Computed values

At the PBEsol (partly with r²SCAN force constants) + T-matrix and Boltzmann transport level, C on Be's site in wurtzite BeO (space group P63mc) (charge +2, no free-carrier scattering, 1e20 defects/cm³) (remark: the same calculation in r2SCAN missed its lab check on dopants that give free carriers; the defect's scattering is probably a little low) shows a mean phonon-defect scattering rate (3 THz) of 0.22 ns⁻¹, a mean phonon-defect scattering rate (4 THz) of 0.83 ns⁻¹, a mean phonon-defect scattering rate (6 THz) of 6.9 ns⁻¹, a mean phonon-defect scattering rate (8 THz) of 38 ns⁻¹, a mean phonon-defect scattering rate (12 THz) of 160 ns⁻¹ and a mean phonon-defect scattering rate (16 THz) of 220 ns⁻¹.
According to ωB97M-V//ωB97X-D3(BJ), the polar dissociation of an isolated NbO(OH)3 molecule to NbO(OH)2⁺ and OH⁻ by electron impact (remark: not checked against measurements) has a thermochemical threshold energy at 0 K of 11.02 eV.
At the rev-vdW-DF2//r²SCAN+rVV10 level, dicarbonyl(cyclopentadienyl)(ethyl)ruthenium adsorbed on TiN(111) ending in a complete oxygen layer at the would-be nitrogen sites, with every third O atom bonded to H (lateral cell area: 0.93 nm²) (remark: not checked against measurements) shows a molecular adsorption energy (negative if bound) of -0.80 eV.
According to r²SCAN+SOC + Boltzmann transport with a constant mean free path, skutterudite P3Rh (structure optimized with r2SCAN) (remark: not checked against measurements; its Fermi surface is small, so slight doping could change this greatly) has a transverse orbital magnetoresistance Δρ/ρ (averaged over three axes, with field times mean free path at 100 T nm) of 2.5 %, a transverse orbital magnetoresistance Δρ/ρ (averaged over three axes, with field times mean free path at 1000 T nm) of 140 %, a longitudinal orbital magnetoresistance Δρ/ρ (averaged over three axes, with field times mean free path at 100 T nm) of 0.37 % and a longitudinal orbital magnetoresistance Δρ/ρ (averaged over three axes, with field times mean free path at 1000 T nm) of 4.9 %.
At the r²SCAN level, HfO2 with the monoclinic P21/c crystal structure (coherent with the (111) plane of the polar phase at -2% biaxial strain, in its own most stable orientation) (remark: not checked against measurements; the monoclinic phase is strongly distorted) shows an energy relative to the polar Pca21 film of -7.0 meV per formula unit.
At the rev-vdW-DF2 level, Cu(110) with one top-layer Cu atom replaced by Mg shows a height of Mg above the clean surface's top atoms of 0.40 Å, a displacement of Mg from the lattice site of 0.40 Å, a distance from Mg to the nearest Cu of 2.63 Å, a Bader charge of Mg of 1.30 e and a largest displacement of a host atom of 0.05 Å.
At the HSE level, an O atom (bonded to 2 Si at 1.63 to 1.65 Å with an angle of 150°; 1.7 Å from the defect's centre; 0.1 Å into the amorphous SiO2 from the Si/SiO2 interface at the channel's lower face) at a Si dangling bond (backed by two Si and one O) (charge 0; spin moment 1 μB; 0.5 Å into the Si from the Si/SiO2 interface at the channel's lower face) in a stack of (001) silicon with Al2O3 over an interlayer of SiO2 (remark: one small model of the interface) shows an intrinsic-atomic-orbital (IAO) charge of O (ground state) of -0.88 e.
According to PBEsol on HSE06 geometries, nickel replacing gallium in wurtzite GaN (space group P63mc, hexagonal) (charge 0, spin 3/2, about C3v symmetry, nucleus: Ga with 4 N at 1.94 to 1.95 Å, 3.18 Å from the atom with the most spin, mean of 6 alike) has a quadrupole coupling eQVzz/h of ⁶⁹Ga of -1.85 MHz and a net spin on the atom (in its Voronoi cell) of 0.008 electrons.